Calculated properties

Compound & System & Theory & Remark & Result \\
\hline
bare TiN(100) & surface Ti atom (bonded to 5 N, and to Si of the adsorbate; 0.1 Å below the adsorbate-free surface's top heavy atom) beside reacted SiHCl3 (split into Cl2HSi (on Ti) and Cl (on Ti)), coverage 0.86 per nm² & r²SCAN ΔSCF on r²SCAN+rVV10 geometries & its lab check passed, but had no case like this; its calibration, in a metal, may not carry over; other products may be lower & Fermi-referenced Ti 2p3/2 XPS binding energy calibrated to a single measured peak 454.76 eV \\
pristine (001) facet of C54-type TiSi$_{2}$ & surface Ti atom (bonded to H and 7 Si, and to C of the adsorbate; level with the adsorbate-free surface's top heavy atom) beside intact adsorbed SiMe3(NHSiMe3), areal coverage of 0.64 per square nanometer & RPBE ΔSCF on r²SCAN+rVV10 geometries & its lab check passed, but had no case like this; the thin slab distorts; the surface is metastable, as it has a lower form; its calibration, in a metal, may not carry over; a bond of the surface opens & Fermi-referenced Ti 2p3/2 XPS binding energy calibrated to a single measured peak 453.91 eV \\
clean anatase TiO$_{2}$(101) surface & surface Ti atom (bonded to 5 O, and to Cl of the adsorbate; 0.5 Å below the adsorbate-free surface's top heavy atom; one of 3 alike) beside the adsorbed product of the step HfCl3* → HfCl2* + Cl* (earlier: HfCl4 dissociates at its bond to Cl), areal coverage of 0.86 per square nanometer & r²SCAN ΔSCF on r²SCAN+rVV10 geometries & its lab check passed, but had no case like this; its calibration, in a metal, may not carry over; the product may have lower forms; less sure for a transition metal in a compound & titanium 2p3/2 ionisation energy referred to the adsorbate-free surface's vacuum level after calibration against a single measured line 463.13 eV \\
monoclinic HfO$_{2}$(010) slab contacted on both sides by TiN(001), with a surplus of 7.5 O atoms nm⁻² & Ti atom (bonded to 1 F at 1.98 Å and 5 N at 1.99 to 2.13 Å; bonded to the added F; 0.4 Å into the electrode from the electrode's outer plane) at F on O's site (1.6 Å into the monoclinic HfO2(010) from the electrode's outer plane) in a stack & LAK ΔSCF on r²SCAN geometries & atoms' shifts narrowly missed their lab check; one small model of the interface & XPS binding energy of Ti 2p3/2 with respect to the Fermi level, calibrated to a single experimental line 455.48 eV; shift in the titanium 2p binding energy from its average in the interior of the electrode in the structure without the defect 0.45 eV \\